Simulation summary

When gaseous BMe3(NCMe)⁻ (doublet, anion of: (acetonitrile)trimethylboron) is calculated with ωB97X-D3(BJ), the Hirshfeld charge on the B atom is 0.04 e, the Hirshfeld charge on each methyl ligand is -0.22 e, the Hirshfeld charge on the acetonitrile ligand is -0.37 e, the Hirshfeld spin population on the B atom is 0.04, the Hirshfeld spin population on each methyl ligand is 0.03 and the Hirshfeld spin population on the acetonitrile ligand is 0.92.
When the aqueous reaction HF + In(OH)2(NHInF(OH)(H2O))(H2O) → In(OH)2(NH2)(H2O) + InF2(OH)(H2O) (undissociated molecules at 1 mol/L in pure water, no explicit solvent) is calculated with DLPNO-CCSD(T)/CBS//B3LYP-D4 plus ωB97M-V/SMD solvation (remark: checked against only a few measurements; the continuum hydrates HF too weakly), the Gibbs energy of reaction at 25 °C is -27.4 kJ/mol.
When the reaction HfCp(NMe2)3 → Hf(C5H5)(NMe2)2* + NMe2* (HfCp(NMe2)3 = (cyclopentadienyl)tris(dimethylamido)hafnium) at a full inhibitor layer of hexanethiol (bound by HexSH → C6H13S* + ½ H2; 6.1 per nm²) on bare Cu(111) surface (1.48 nm² cell, gas at 10 Pa) is calculated with transition-state theory on r2SCAN+rVV10 (remark: not checked against measurements; a surface atom is drawn up, over an unknown barrier; from a constrained structure, not a true saddle; its electronic state is in doubt; the final products' energy is unknown; with estimated vibrations), the log10 of the net rate per site in s⁻¹, ignoring competing reactions (150 °C) is -51.4, the log10 of the net rate per site in s⁻¹, ignoring competing reactions (250 °C) is -42.6 and the log10 of the net rate per site in s⁻¹, ignoring competing reactions (350 °C) is -36.6.
We ran r2SCAN on an In atom (bonded to 6 O; to 5 O without the defect; 3.98 Å from the defect) at interstitial H (charge -1; as H on metal; nearest metals In at 1.9 Å, In at 1.9 Å, In at 2.1 Å, In at 3.0 Å and In at 3.2 Å) in a-InZnO (In:Zn = 5:1) (remark: such values missed their lab check, which had only other elements; a learned potential made the glass; usually not the lowest form at this charge) and found that its quadrupole coupling C_Q of ¹¹⁵In is 243 MHz and its field-gradient asymmetry η is 0.16.
When the transition state for diffusion of N into the Ru(0001) surface (the most weakly bound atom of an adsorbed layer of 5.2 N atoms/nm² (3 per cell), with the others left on the surface, between its most stable site up to 2.15 Å deep and that 2.15 to 4.3 Å deep) is calculated with rev-vdW-DF2, the height of N above the clean surface's top atoms is -2.11 Å, the distance from N to the nearest Ru is 1.84 Å, the distance from N to the nearest other N of the layer is 3.55 Å and the Bader charge of N is -0.94 e.
We ran LAK on r2SCAN geometries on an O atom (bonded to 1 In, 1 Ga and 1 Zn; 3.79 Å from the defect) at an O vacancy (charge 0; the missing O was bonded to 2 In, 1 Ga and 1 Zn; nearest metals Ga at 2.0 Å, Zn at 2.5 Å, In at 2.6 Å, In at 2.9 Å and Zn at 3.3 Å) in low-density amorphous InGaZnO4 (4.75 g/cm³) (remark: such values missed their lab check; a learned potential made the glass) and found that its quadrupole coupling C_Q of ¹⁷O is 4.93 MHz.
We ran RPBE-D3//r2SCAN+rVV10 on Hf(OiPr)4 adsorbed on β-Si3N4(0001) with 6.0 F and 6.0 NH per nm² (coverage 0.67 per nm², intact) (remark: not checked against measurements; counts from the monomer, though the vapour can be largely dimers) and found that its adsorption energy (negative if bound) is -0.95 eV.
We ran RPBE//r2SCAN+rVV10 on the removal of one surface atom as Ni(g) on originally adsorbate-free NiSi(010) (space group setting Pnma, shortest cell edge b) after an uptake of 14.2 F atoms/nm² (1.13 nm² cell) (remark: not checked against measurements; a rebuilt layer, which a real surface needn't reach; an upper bound; the starting surface has a lower form) and found that its removal energy (at the easiest site found, with any ligands taken from the surface) is 4.02 eV.
When the polar Pca2₁ phase of ZrO2 with 6.25 cat.% Sr and compensating vacancies on 3.12% of O sites, the Sr filling adjacent cation planes perpendicular to b in turn (stress-free, Zr30Sr2O62 cell) is calculated with PBEsol, the mean static permittivity (at fixed strain) is 26.5, the static permittivity along the long axis a (at fixed strain) is 23.9, the static permittivity along b (at fixed strain) is 27.2 and the static permittivity along the polar axis c (at fixed strain) is 28.5.
When the gas-phase conversion of NbBr5 to Nb(SiH3)Br4 via silylation by SiH4 with release of HBr is calculated with ωB97X-D3(BJ), the Nb-Si distance (new bond in the first product) is 2.60 Å, the Nb-Si Mayer bond order (new bond in the first product) is 0.94, the Hirshfeld charge on the Nb in the first product is 0.53 e, the H-Br distance (new bond in the second product) is 1.42 Å and the H-Br Mayer bond order (new bond in the second product) is 0.99.
We ran PBEsol ΔSCF on HSE06 geometries on an O atom (bonded to 1 H at 0.98 Å, 1 Al at 2.01 Å and 1 In at 2.12 Å; bonded to the added H; 0.7 Å into the amorphous In3GaZn2O8 from the interface) at an O vacancy with added 2 H (charge +2; 2.0 Å into the amorphous In3GaZn2O8 from the interface) in a stack of a-Al2O3/a-In3GaZn2O8 stack (remark: atoms' shifts narrowly missed their lab check; one small model of the interface; includes a wider rearrangement of the stack; the passivant doesn't stay bonded at the defect) and found that its core-level O 1s binding-energy shift (relative to the same atom without the defect) is 1.72 eV, its initial-state part of the O 1s shift (relative to the same atom without the defect) is 1.32 eV and its final-state (screening) part of the O 1s shift (relative to the same atom without the defect) is 0.40 eV.
We ran RPBE on rescaled r2SCAN geometries on a freestanding 0.61 nm thick membrane with (110) surface orientation, made of NiAl (No. 221) (3 atomic layers, 300 K, current along [1-10]) (remark: not checked against measurements) and found that its ballistic conductance per width is 7.02 G₀/nm, its ballistic conductance per cross-sectional area is 0.880 ×10¹⁵ S/m², its ratio to the bulk's ballistic conductance per area is 0.883 and its ratio to the bulk's conductivity (at the same constant relaxation time) is 0.834.